Calculated properties

O vacancy in low-density a-InGaZnO4 (density 4.75 g/cm³) (N = 168 atoms, sample 2, EF − E_CBM = 0, with respect to ½O2) was studied in DD-PBE0 (remark: a learned potential made the glass; not checked against measurements), where its formation energy at the most stable site (charge +2) equals 4.49 eV and its formation energy at the most stable site (charge 0) equals 2.62 eV.
Within PBEsol on rescaled r2SCAN geometries, a freestanding 0.47 nm (111) film of silver (Fm-3m, cubic) (conduction along [1-21] at 300 K, 2 atomic planes thick) (remark: not checked against measurements) is found to have a ballistic conductance per width (Fermi level shifted by -0.2 eV) of 5.43 G₀/nm, a ballistic conductance per width (Fermi level shifted by -0.1 eV) of 5.64 G₀/nm, a ballistic conductance per width (Fermi level shifted by +0.1 eV) of 5.80 G₀/nm and a ballistic conductance per width (Fermi level shifted by +0.2 eV) of 5.69 G₀/nm.
the gas-phase dissociation ZrF3Cl → ZrF3 + Cl was studied in B2GP-PLYP-D3(BJ)//ωB97X-D3(BJ) (remark: not checked against measurements), where its bond dissociation energy at 0 K equals 5.10 eV.
Within LAK + Boltzmann transport with a constant relaxation time, Ca2Os3B5 (C2, monoclinic) (relaxed using the r2SCAN functional, b the shortest axis and a the longest) (remark: the same calculation in r2SCAN missed its lab check on Hall coefficients for a constant mean free path; the mean Hall coefficient's sign depends on the scattering that is assumed) is found to have an ordinary weak-field Hall coefficient at 295 K (negative if electron-like) (averaged over directions) of 0.296 ×10⁻¹⁰ m³/C.
Within a collision-limit estimate on CCSD(T)//PBE0-D3(BJ) with Lindemann falloff, the gas-phase reaction CH2CCO → CH2C + CO (remark: not checked against measurements) is found to have a log10 of an upper bound on the rate constant in s⁻¹ (300 °C, in 100 Pa of N2) of -1.9.
an H atom in an interstitial position near the boundary between orthorhombic Hf0.5Zr0.5O2(100) and amorphous SiO2 (on the a-SiO2 side, 2.8 Å from interface 2, bonds: 1 O at charge +1, 1 Si and 1 Zr at charge -1) was studied in HISS (remark: one site in one model; a metastable level in HSE06; its depth differs with its charge; the same calculation in HSE06 missed its lab check), where its transition level above valence band of orthorhombic Hf0.5Zr0.5O2 (+1/0) equals 5.70 eV and its transition level above valence band of orthorhombic Hf0.5Zr0.5O2 (0/-1) equals 3.02 eV.
Within r2SCAN+rVV10, a Ga dangling bond with two As and one O back-bond near the Al2O3/cation-terminated In0.5Ga0.5As(001) interface (0.5 Å into the In0.5Ga0.5As from interface 2, the lower cation-terminated (001) face of In0.5Ga0.5As against Al2O3, total charge 0, reaction: Ga• + H2 → Ga-H + H) (remark: one path at one site in one model; the released atom ends up bonded, not free; the end is hardly a minimum; not checked against measurements) is found to have a reverse barrier of 0.02 eV.
Within r2SCAN+rVV10, wurtzite AlN with Sc on 41.7% of the cation sites, with the dopants filling adjacent basal planes in turn (stress-free, Al28Sc20N48 cell) is found to have a static permittivity perpendicular to c (at fixed strain) of 10.05 and a static permittivity along c (at fixed strain) of 11.42.
The reaction SiH2I2 → SiHI2* + H* on bare copper(111) (0.88 nm² surface unit cell) was studied in RPBE//r2SCAN+rVV10 (remark: r2SCAN+rVV10 missed its lab check on barriers), where its transition-state energy (relative to the separated reactants) equals 0.46 eV.
The reaction [C5H7O2]* + Mo(NMe2)4 → NMe2* + [C5H7O2]Mo(NMe2)3 (Mo(NMe2)4 = tetrakis(dimethylamido)molybdenum) at a full inhibitor layer of acetylacetone (enol) (bound by Hacac + NH2* → C5H7O2* + NH3; 3.4 per nm²), less one molecule per cell, on amorphous Si3N4 with 4.3×10¹⁴ cm⁻² NH2 and 4.3×10¹⁴ cm⁻² NH (at a gas pressure of 10 Pa, in a 1.16 nm² simulation cell) was studied in transition-state theory on rev-vdW-DF2//r2SCAN+rVV10 (remark: not checked against measurements; from a constrained structure, not a true saddle; its edge-sharing tetrahedra may be unusually reactive; one patch of a glass that a learned potential made; the final products' energy is unknown; the slab has a lower form; with estimated vibrations), where its log10 of the net rate per site in s⁻¹, ignoring competing reactions (150 °C) equals -40.7, its log10 of the net rate per site in s⁻¹, ignoring competing reactions (250 °C) equals -33.5 and its log10 of the net rate per site in s⁻¹, ignoring competing reactions (350 °C) equals -28.5.
As_{O} in magnesium oxide (Fm-3m, cubic) (defect charge +1, spin moment 2 μB, concentration 1·10²⁰ cm⁻³, RTA solution at T = 300 K, neglecting scattering by free electrons and holes) was studied in PBEsol (partly with r2SCAN force constants) + T-matrix and Boltzmann transport (remark: the same calculation in r2SCAN missed its lab check on dopants that give free carriers; the defect's scattering is probably a little low; leaves out scattering by the defect's spin or reorientation), where its phonon frequency (below which 50% of the heat is carried) equals 5.5 THz and its phonon mean free path (below which 50% of the heat is carried) equals 23 nm.
Within rev-vdW-DF2, CCO adsorbed on Rh(211) with an O precoverage of 5.6 nm⁻² (1.07 nm² surface supercell) (remark: this method missed its lab check on clean surfaces; the search may have missed a lower arrangement of the layer) is found to have a formation energy (against CH4(g), H2O(g) and H2(g)) of 2.82 eV and a change in adsorption energy from the clean surface (positive if weaker) of 0.34 eV.
a Si dangling bond (Si₂Ge back-bonds) near the interface of HfO2/SiO2 with Si0.5Ge0.5(001) strained to the Si lattice (0.6 Å below interface 1 on the Si0.5Ge0.5 side, top SiO2/Si0.5Ge0.5(001) interface) was studied in HSE06 hybrid DFT (remark: one site in one model), where its net spin moment (charge state 0) equals 1 μB, its length of the Si atom's shortest bond, to Si (charge state 0) equals 2.35 Å, its intrinsic atomic orbital (IAO) charge of the Si atom (charge state 0) equals -0.03 e and its largest Hirshfeld spin of one atom, on Si (charge state 0) equals 0.58 μB.
A freestanding 0.77 nm (111) film of rhodium aluminide (Pm-3m, cubic) (9 atomic layers, Al-terminated on both sides, T = 300 K, transport along [1-21]) was studied in RPBE on rescaled r2SCAN geometries (remark: not checked against measurements), where its ballistic conductance per width (Fermi level shifted by -0.2 eV) equals 5.96 G₀/nm, its ballistic conductance per width (Fermi level shifted by -0.1 eV) equals 5.70 G₀/nm, its ballistic conductance per width (Fermi level shifted by +0.1 eV) equals 5.79 G₀/nm and its ballistic conductance per width (Fermi level shifted by +0.2 eV) equals 6.18 G₀/nm.
interstitial H near the interface of HfO2/SiO2 on Si(001) (0.2 Å into the Si from interface 1, the upper (001) face of Si against SiO2, bonded to 2 Si at charge +1, bonded to 1 Si at charge -1) was studied in TASK (remark: one site in one model; the same calculation in HSE06 missed its lab check), where its transition level above valence band of Si (+1/0) equals 0.58 eV and its transition level above valence band of Si (0/-1) equals 0.58 eV.
Within r2SCAN-D4//PBE0-D3(BJ), the gas-phase reaction GaH2Et → GaH3 + C2H4 (remark: not checked against measurements) is found to have a reaction enthalpy at 298 K of 117.3 kJ/mol.